Calculated properties

Formula  System  Theory  Remark  avg. ⁶⁷Zn QCC magnitude (C_Q, all sites) [MHz]  Mean absolute ⁶⁷Zn C_Q of the 30 ZnO4 sites [MHz]  Mean absolute ⁶⁷Zn C_Q of the 6 ZnO5 sites [MHz]
amorphous Ga-Zn oxide (Ga:Zn = 1:1)  36 Zn atoms, defect-free, quenched sample 7  LAK on r²SCAN geometries  such values missed their lab check; a learned potential made the glass  22.5  23.4  17.9